{"formula": "aqueous [Bi(C2H7NO)(OH)(H2O)3]²⁺", "case": "pentagonal pyramidal, singlet, ligand bound by 1 alcohol OH and 1 amine N, protonated at coordinated alcohol O; ligand, in any protonation state: ethanolamine", "xc": "B3LYP-D4/C-PCM with no outer waters", "bond distance between the bismuth centre and the ligand's amine N atom [Å]": 2.447, "bond length from Bi to the ligand's alcohol OH [Å]": 2.521, "Bi–OH bond length [Å]": 2.113, "shortest Bi–O_w bond distance [Å]": 2.514, "longest Bi–O(H2O) bond [Å]": 2.612}